{"formula": "Gd3BiO3", "sg": "C2/m", "xc": "DFT (r2SCAN)", "energy of formation [eV per atom]": -2.96}
{"formula": "cooperite (platinous sulfide)", "xc": "DFT (r2SCAN)", "energy of formation [eV per atom]": -0.55, "observed": "formation enthalpy -81.6 kJ/mol (cooperite)"}
{"formula": "Ir₅Fe", "sg": "Cmmm", "xc": "r2SCAN+rVV10", "energy of formation [eV per atom]": -0.06}
{"formula": "NaRb₂P", "sg": "P6₃/mmc", "xc": "r2SCAN+rVV10", "energy of formation [eV per atom]": -0.37}